Compound & Symmetry & Case & Method & Remark & Formation energy [eV per atom] \\
\hline
AlTaP₂Cl₂ & P2/m, monoclinic & - & GGA-PBEsol & - & -0.42 \\
HfNbC₂ & P-6m2, hexagonal & - & MACE-MPA-0 (machine-learned potential) & - & -0.23 \\
Hf₂V₃N₅ & R-3m, rhombohedral & - & optB88-vdW & doubtful: it includes the strain energy of another functional's geometry & -1.42 \\
LuGa₃O₆ & Cm, monoclinic & - & GGA-PBEsol & - & -2.33 \\
HfZr2NbO8 & P-4m2 & - & r²SCAN & doubtful: it includes the strain energy of another functional's geometry & -3.46 \\
CaMgV₂P₄ & P4/mmm, tetragonal & - & MACE-MPA-0 (machine-learned potential) & - & -0.34 \\
Ca₆MgTl & R-3m, rhombohedral & - & rev-vdW-DF2 & doubtful: it includes the strain energy of another functional's geometry & -0.11 \\
Li₇Au₂N₃ & R-3m, rhombohedral & - & PBE+D3 & - & -0.37 \\
TaNbCo4 & F-43m & spins ferromagnetic & rSCAN & doubtful: it includes the strain energy of another functional's geometry & -0.08 \\
cubic CsPbCl₃ & Pm-3m, cubic & - & DFT-LDA & doubtful: it includes the strain energy of another functional's geometry & -1.63 \\
Nb₂WMoSi₈ & Cmm2, orthorhombic & - & r²SCAN & - & -0.40 \\
BiGa₂N₃ & Cm, monoclinic & - & GGA-PBE & doubtful: it includes the strain energy of another functional's geometry & 0.15 \\
Ge₃P₄ & P6₃/m, hexagonal & - & TPSS & doubtful: it includes the strain energy of another functional's geometry & 0.25 \\
Pb₄HgSe₅ & I4/mmm, tetragonal & - & PET-OMat-S (machine-learned potential) & - & -0.45 \\
WMoO6 & P21 & - & GGA-PBE & doubtful: it includes the strain energy of another functional's geometry & -2.06 \\
HgZn2O3 & C2 & - & GGA-PBE & - & -0.98 \\